DFT results

According to r2SCAN+rVV10, a neutral S atom on Ge's site in H-covered Ge(110) (1.36 nm² cell) (remark: includes a rearrangement of the surface) has an average S-host bond distance d_avg (surface atomic layer) of 2.42 Å, a mean S–host bond distance with S in the 2nd atomic layer of 2.41 Å and a ⟨d(S–host)⟩ for S in atomic layer 3 of 2.38 Å.